Computed values

## decomposition of adsorbed CH2CCH to adsorbed CH2C and adsorbed CH on the Co(0001) surface
harmonic transition-state theory on optB88-vdW//rev-vdW-DF2 results
remark: the same calculation in rev-vdW-DF2 missed its lab check on barriers
log10(kf/s⁻¹) at 200 °C: 2.4
log10(kf/s⁻¹) at 300 °C: 4.3
log10(kf/s⁻¹) at 400 °C: 5.6
lg(k_rev/s⁻¹) at 300 °C, site-normalised, unit coverages: 6.2

## the reaction CH3C(CH)NH2* → CH3C(C)NH2* + H* on Rh(111)
harmonic transition-state theory on optB88-vdW//rev-vdW-DF2 results
remark: the same calculation in rev-vdW-DF2 missed its lab check on barriers
log10(kf/s⁻¹) at 200 °C: 9.2
log10(kf/s⁻¹) at 300 °C: 9.9
log10(kf/s⁻¹) at 400 °C: 10.4
lg(k_rev/s⁻¹) at 300 °C, site-normalised, unit coverages: 8.1

## the reaction Hf(N(CH3)2)2N* → Hf(N(CH3)2)2* + N* on Hf/N-terminated HfN(100)
harmonic transition-state theory on rev-vdW-DF2 results
remark: this method missed its lab check on barriers; the program warned about an electronic state
log10(kf/s⁻¹) at 200 °C: -19.4
log10(kf/s⁻¹) at 300 °C: -13.7
log10(kf/s⁻¹) at 400 °C: -9.6
lg(k_rev/s⁻¹) at 300 °C, site-normalised, unit coverages: 8.2

## surface reaction MoF5(ads) + H(ads) → MoF4(ads) + HF(ads) on Si-terminated hexagonal MoSi2(10-11)
harmonic transition-state theory on RPBE//rev-vdW-DF2 results
remark: the surface itself rearranges
log10 of the site-normalized forward rate constant in s⁻¹ at unit coverages, 200 °C: -2.4
log10 of the site-normalized forward rate constant in s⁻¹ at unit coverages, 300 °C: 0.4
log10 of the site-normalized forward rate constant in s⁻¹ at unit coverages, 400 °C: 2.5
lg(k_rev/s⁻¹) at 300 °C, site-normalised, unit coverages: 4.7

## reaction Mo(N(CH3)2)(NH)* → Mo(HN(CH3)2)N* on Mo/N-terminated β-Mo2N(001)
harmonic transition-state theory on rev-vdW-DF2 results
remark: this method missed its lab check on barriers
log10(kf/s⁻¹) at 200 °C: -8.3
log10(kf/s⁻¹) at 300 °C: -4.3
log10(kf/s⁻¹) at 400 °C: -1.6

## the reaction CH2NCH2* → CH2NCH* + H* on Ni/Si-terminated NiSi(111)
harmonic transition-state theory on optB88-vdW//rev-vdW-DF2 results
remark: the same calculation in rev-vdW-DF2 missed its lab check on barriers
log10(kf/s⁻¹) at 200 °C: 1.1
log10(kf/s⁻¹) at 300 °C: 3.2
log10(kf/s⁻¹) at 400 °C: 4.7
lg(k_rev/s⁻¹) at 300 °C, site-normalised, unit coverages: 3.4

## the reaction CH2NH2* → CH2* + NH2* on Al-terminated γ-TiAl(110)
harmonic transition-state theory on RPBE//rev-vdW-DF2 results
log10(kf/s⁻¹) at 200 °C: 3.7
log10(kf/s⁻¹) at 300 °C: 5.4
log10(kf/s⁻¹) at 400 °C: 6.6
lg(k_rev/s⁻¹) at 300 °C, site-normalised, unit coverages: -2.8

## decomposition of adsorbed BHN(CH3)2 to adsorbed N(CH3)2 and adsorbed BH on the Mo(321) surface
harmonic transition-state theory on optB88-vdW//rev-vdW-DF2 results
remark: the same calculation in rev-vdW-DF2 missed its lab check on barriers
log10(kf/s⁻¹) at 200 °C: 5.0
log10(kf/s⁻¹) at 300 °C: 6.6
log10(kf/s⁻¹) at 400 °C: 7.6
lg(k_rev/s⁻¹) at 300 °C, site-normalised, unit coverages: 3.0

## reaction Ru(C2H5)Cp(CO)2* → Ru(cyclo[CCHCHCHCH])(C2H5)(CO)2* + H* on Ru(0001) precovered with 1.3 (Cp) per nm², periodic surface cell of 1.59 square nanometres
harmonic transition-state theory on optB88-vdW//rev-vdW-DF2 results
remark: the same calculation in rev-vdW-DF2 missed its lab check on clean surfaces' barriers; may be too fast, as any rise to the separated fragments isn't counted
log10(kf/s⁻¹) at 200 °C: 9.9
log10(kf/s⁻¹) at 300 °C: 10.3
log10(kf/s⁻¹) at 400 °C: 10.5
log10 of the reactive sticking coefficient at 300 °C, neglecting site blocking by the layer: 0.0

## HCHO* → CH2* + O* step on the Si-terminated PtSi(011) slab (axes b < a < c)
harmonic transition-state theory on optB88-vdW//rev-vdW-DF2 results
remark: the same calculation in rev-vdW-DF2 missed its lab check on barriers
log10(kf/s⁻¹) at 200 °C: 3.1
log10(kf/s⁻¹) at 300 °C: 5.0
log10(kf/s⁻¹) at 400 °C: 6.3
log10 of the reactive sticking coefficient at 300 °C: 0.0

## Ti(NH)I2(a) → TiI2(a) + NH(a), TiN(100), N/Ti termination
harmonic transition-state theory on RPBE//rev-vdW-DF2 results
remark: the saddle has no imaginary mode on a rigid slab
log10(kf/s⁻¹) at 200 °C: -12.8
log10(kf/s⁻¹) at 300 °C: -8.3
log10(kf/s⁻¹) at 400 °C: -5.2
lg(k_rev/s⁻¹) at 300 °C, site-normalised, unit coverages: 8.0

## CHCN* dissociation to CH* + CN* on CoSi2(111)-Si
harmonic transition-state theory on rev-vdW-DF2 results
remark: this method missed its lab check on barriers
log10(kf/s⁻¹) at 200 °C: -1.1
log10(kf/s⁻¹) at 300 °C: 1.4
log10(kf/s⁻¹) at 400 °C: 3.1
lg(k_rev/s⁻¹) at 300 °C, site-normalised, unit coverages: 8.6

## the reaction CH2CCHCH* → C2H2* + CH2C* on Ir(111)
harmonic transition-state theory on r2SCAN+rVV10//rev-vdW-DF2 results
remark: the same calculation in rev-vdW-DF2 missed its lab check on barriers
log10(kf/s⁻¹) at 200 °C: 1.7
log10(kf/s⁻¹) at 300 °C: 3.7
log10(kf/s⁻¹) at 400 °C: 5.2
lg(k_rev/s⁻¹) at 300 °C, site-normalised, unit coverages: 0.5

## TiI2* dissociation to TiI* + I* over Si-terminated TiSi(210) (lattice constants b < c < a)
harmonic transition-state theory on optB88-vdW//rev-vdW-DF2 results
remark: the same calculation in rev-vdW-DF2 missed its lab check on barriers
log10(kf/s⁻¹) at 200 °C: 0.4
log10(kf/s⁻¹) at 300 °C: 2.6
log10(kf/s⁻¹) at 400 °C: 4.1
lg(k_rev/s⁻¹) at 300 °C, site-normalised, unit coverages: 10.7

## the reaction ScBr3* + AlH2* → AlH2Br* + ScBr2* on Al/Sc-terminated Al3Sc(111)
harmonic transition-state theory on rev-vdW-DF2 results
remark: this method missed its lab check on barriers
log10 of the site-normalized forward rate constant in s⁻¹ at unit coverages, 200 °C: -3.3
log10 of the site-normalized forward rate constant in s⁻¹ at unit coverages, 300 °C: -0.5
log10 of the site-normalized forward rate constant in s⁻¹ at unit coverages, 400 °C: 1.4
lg(k_rev/s⁻¹) at 300 °C, site-normalised, unit coverages: 8.8

## reaction CuO(Cp)* → Cu(Cp)* + O* on Cu(111)
harmonic transition-state theory on RPBE//rev-vdW-DF2 results
remark: the saddle has no imaginary mode on a rigid slab
log10(kf/s⁻¹) at 200 °C: 10.0
log10(kf/s⁻¹) at 300 °C: 10.4
log10(kf/s⁻¹) at 400 °C: 10.7
lg(k_rev/s⁻¹) at 300 °C, site-normalised, unit coverages: 7.2

## CH3Cl* dissociation to CH3* + Cl* on the RhAl(110) surface exposing both Al and Rh
harmonic transition-state theory on r2SCAN+rVV10//rev-vdW-DF2 results
remark: the same calculation in rev-vdW-DF2 missed its lab check on barriers
log10(kf/s⁻¹) at 200 °C: 7.0
log10(kf/s⁻¹) at 300 °C: 8.2
log10(kf/s⁻¹) at 400 °C: 9.0
lg(k_rev/s⁻¹) at 300 °C, site-normalised, unit coverages: -3.2
log10 of the reactive sticking coefficient at 300 °C: -2.0

## H* + MoO2Cl2* → HCl* + MoO2Cl* on Si-terminated Mo5Si3(110)
harmonic transition-state theory on RPBE//rev-vdW-DF2 results
log10 of the site-normalized forward rate constant in s⁻¹ at unit coverages, 200 °C: 2.3
log10 of the site-normalized forward rate constant in s⁻¹ at unit coverages, 300 °C: 4.6
log10 of the site-normalized forward rate constant in s⁻¹ at unit coverages, 400 °C: 6.2
lg(k_rev/s⁻¹) at 300 °C, site-normalised, unit coverages: 8.8

## elementary step SiFI* → SiF* + I* on the Ni-terminated (100) surface of δ-Ni2Si (axes b < a < c)
harmonic transition-state theory on RPBE//rev-vdW-DF2 results
remark: an adsorbate has partly split; the saddle is mainly another motion than the bond's breaking
log10(kf/s⁻¹) at 200 °C: 9.5
log10(kf/s⁻¹) at 300 °C: 10.0
log10(kf/s⁻¹) at 400 °C: 10.3

## CHCHCO* → CCHCO* + H* on Ni(111)
harmonic transition-state theory on rev-vdW-DF2 results
remark: this method missed its lab check on barriers
log10(kf/s⁻¹) at 200 °C: 7.0
log10(kf/s⁻¹) at 300 °C: 8.1
log10(kf/s⁻¹) at 400 °C: 8.9
lg(k_rev/s⁻¹) at 300 °C, site-normalised, unit coverages: 8.1

## Nb(CH3)3Cl* dissociation to Nb(CH3)2Cl* + CH3* on NbSi2(10-12)-Si
harmonic transition-state theory on optB88-vdW//rev-vdW-DF2 results
remark: the same calculation in rev-vdW-DF2 missed its lab check on barriers; the path may rise further; the barrier may be too low, as DFT didn't follow the whole path; only an estimate, as no saddle converged
log10(kf/s⁻¹) at 200 °C: 12.0
log10(kf/s⁻¹) at 300 °C: 12.1
log10(kf/s⁻¹) at 400 °C: 12.1

## dissociation of adsorbed SiBrCl2 into SiCl2* and Br* on Si-terminated t-WSi2(112) (tetragonal)
harmonic transition-state theory on rev-vdW-DF2 results
remark: this method missed its lab check on barriers; the saddle is mainly another motion than the bond's breaking
log10(kf/s⁻¹) at 200 °C: 10.5
log10(kf/s⁻¹) at 300 °C: 10.8
log10(kf/s⁻¹) at 400 °C: 11.0
lg(k_rev/s⁻¹) at 300 °C, site-normalised, unit coverages: 6.8

## reaction of Al(CH3)* with H* forming Al* and CH4* on Al/Co-terminated CoAl(110)
harmonic transition-state theory on r2SCAN+rVV10//rev-vdW-DF2 results
remark: the same calculation in rev-vdW-DF2 missed its lab check on barriers; a lower path, on which other bonds change too, may exist; the slab's lower magnetic state isn't used
log10 of the site-normalized forward rate constant in s⁻¹ at unit coverages, 200 °C: -10.4
log10 of the site-normalized forward rate constant in s⁻¹ at unit coverages, 300 °C: -6.4
log10 of the site-normalized forward rate constant in s⁻¹ at unit coverages, 400 °C: -3.6
lg(k_rev/s⁻¹) at 300 °C, site-normalised, unit coverages: 3.5

## SiHCH2CHCH2* decomposition to CH2CHCH2* + SiH* on an Si-terminated MnP-type RhSi(011) slab with axes labelled so that b < a < c
harmonic transition-state theory on RPBE//rev-vdW-DF2 results
log10(kf/s⁻¹) at 200 °C: 11.8
log10(kf/s⁻¹) at 300 °C: 12.2
log10(kf/s⁻¹) at 400 °C: 12.6
lg(k_rev/s⁻¹) at 300 °C, site-normalised, unit coverages: 11.3